Computed values

- KCu2BiCl6 [#148]: TM heat of formation -0.98 eV per atom
- Lu2HfN3 [P-3m1]: DFT (PBEsol) heat of formation -1.96 eV per atom
- ordered CuGa0.5Al0.5Se2 [#121]: vdW-DF-cx heat of formation -0.47 eV per atom
- NbFe2In [Fm-3m]: r2SCAN meta-GGA heat of formation 0.20 eV per atom
- AlIn2Te2S2 [#8]: DFT (PBEsol) heat of formation -0.46 eV per atom
- Na3VH6 [#148]: DFT (PBEsol) heat of formation -0.08 eV per atom
- ordered Zn1.5Cd0.5BiPN4 [#1]: PET-MAD-S 1.6 (machine-learned potential) heat of formation -0.18 eV per atom
- ordered PbBeS0.5Se1.5 [#156]: DFT (PBEsol) heat of formation -0.47 eV per atom
- ScNi4Zn [F-43m]: r2SCAN meta-GGA heat of formation -0.39 eV per atom
- Mg3Se2Te [#119]: DFT (PBEsol) heat of formation -1.07 eV per atom
- ordered Zn0.2Hg0.8S0.8Te0.2 [#82]: rSCAN (remark: doubtful: it includes the strain energy of another functional's geometry) heat of formation -0.33 eV per atom
- CoMn7 [#225]: TM (remark: doubtful) heat of formation 0.08 eV per atom
- SrCo2Al3 [#191]: DFT (PBEsol) heat of formation -0.26 eV per atom
- InGaAlP3 [#20]: PET-OMAD-S+D3(BJ) (machine-learned potential) heat of formation -0.34 eV per atom
- KRbLaSbSe4 [P2/m]: WC (remark: doubtful: it includes the strain energy of another functional's geometry) heat of formation -1.23 eV per atom
- ordered Cs0.5Rb0.5HSe [#6]: MACE-MPA-0 (machine-learned potential) (remark: doubtful: it relaxed to a cell whose proportions differ from the given one's by over 8%) heat of formation -0.74 eV per atom
- K2CaCdBi2 [#115]: DFT (PBEsol) heat of formation -0.56 eV per atom
- CoAl4 [#87]: HSE06 hybrid DFT (remark: doubtful: it includes the strain energy of another functional's geometry) heat of formation -0.05 eV per atom [observed: CoAl4 (γ): formation enthalpy -161 kJ/mol]
- ScAlTa2O8 [#10]: SCAN (remark: doubtful: it includes the strain energy of another functional's geometry) heat of formation -3.32 eV per atom
- Ba2PdSe [R-3m]: DFT (PBEsol) heat of formation -1.16 eV per atom
- CaSc2In3 [P4/mmm]: PET-MAD-S 1.6 (machine-learned potential) heat of formation -0.54 eV per atom
- Nb2V4N3 [#5]: N12 heat of formation -0.89 eV per atom
- Mg4Cu3Ga [P4/mmm]: MS-B86bl (remark: doubtful: it includes the strain energy of another functional's geometry) heat of formation -0.10 eV per atom
- BaIn2PbCl6 [R3]: WC (remark: doubtful: it includes the strain energy of another functional's geometry) heat of formation -1.39 eV per atom